Compound & Theory & Remark & Result \\
\hline
amorphous antimony-selenium-sulfur (40 at.% Sb, 13 at.% Se and 47 at.% S) & r2SCAN with HSE06's shift & a learned potential made the glass; this method failed a lab check: Tauc gap, between like materials & calculated Tauc band gap 1.77 eV \\
amorphous Si81B19 oxynitride with 68% N & r2SCAN+rVV10 & a learned potential made the glass & ρ 2.700 g cm⁻³; E 169 GPa; mean cationic coordination number ⟨CN⟩ 3.79; mean bond length ⟨d⟩ 1.672 Å; ΔE_f -1.52 eV atom⁻¹ \\
amorphous germanium-arsenic-antimony-selenium (12 at.% Ge, 17 at.% As, 27 at.% Sb and 44 at.% Se) & r2SCAN with HSE06's shift & a learned potential made the glass & n(1550 nm) 3.473 \\
amorphous La27Hf26Zr24Y23 oxide & r2SCAN with HSE06's shift & a learned potential made the glass & calculated Tauc band gap 5.24 eV; n(633 nm) 2.088 \\
amorphous As23Ge19Se58 & r2SCAN with HSE06's shift & a learned potential made the glass; this method failed a lab check: Tauc gap, between like materials & calculated Tauc band gap 1.59 eV \\
amorphous Sb28Ge10Se42S20 & r2SCAN with HSE06's shift & a learned potential made the glass & n(1550 nm) 2.805 \\
a-Si18.4B7.9Na5.6Ti5.6O62.5 & DFT (r2SCAN) & a learned potential made the glass & ε_s 6.06 \\
amorphous lanthanum silicon zirconium oxynitride (La$_{0.55}$Si$_{0.24}$Zr$_{0.21}$O$_{0.792}$N$_{0.622}$) & r2SCAN+rVV10 & a learned potential made the glass & ρ 5.605 g cm⁻³; E 97.8 GPa; mean cationic coordination number ⟨CN⟩ 5.79; mean bond length ⟨d⟩ 2.318 Å; ΔE_f -2.65 eV atom⁻¹ \\
amorphous germanium-arsenic-selenium (10 at.% Ge, 24 at.% As and 66 at.% Se) & r2SCAN+rVV10 & a learned potential made the glass & ρ 4.263 g cm⁻³; E 13.9 GPa; average number of nearest neighbors per atom 2.45; mean bond length ⟨d⟩ 2.405 Å; ΔE_f -0.0830 eV atom⁻¹ \\
amorphous germanium-tellurium-selenium (23 at.% Ge, 27 at.% Te and 50 at.% Se) & r2SCAN with HSE06's shift & a learned potential made the glass; this method failed a lab check: Tauc gap, between like materials & calculated Tauc band gap 1.21 eV \\
a-Al33.5Hf10O28.8N27.7 & DFT (r2SCAN) & a learned potential made the glass & ε_s 12.8 \\
amorphous boron-carbon-nitrogen (57 at.% B, 5 at.% C and 38 at.% N, 2.523 g/cc) & DFT (r2SCAN) & a learned potential made the glass & ε_s 8.37 \\